Within r²SCAN+rVV10, C₂₀H₁₄Te₂ (C2/c, #15) is found to have a conduction-band effective mass of 6.40 mₑ.
Within DFT (r2SCAN), La(CN₂)F (Cmcm, #63) is found to have a conduction-band effective mass of 0.99 mₑ.
ordered Ga₀.₈₇₅Al₀.₁₂₅As (F4̄3m, #216) was studied in DFT (r2SCAN), where its conduction-band effective mass equals 0.07 mₑ.
Rb₂Nd₂ZrSe₆ (C2/m, #12) was studied in r²SCAN+rVV10, where its conduction-band effective mass equals 0.72 mₑ.